When the B_Si–H complex near the Si(001)/HfO₂ interface (0.0 Å into the amorphous HfO2 from interface 1, the upper (001) face of Si against HfO2) is calculated with r²SCAN (remark: one site in one model; the passivant doesn't stay bonded at the defect; not checked against measurements), the binding energy (positive if bound) relative to interstitial H 7.9 Å into the Si (Fermi level at the CBM of Si) is 1.66 eV.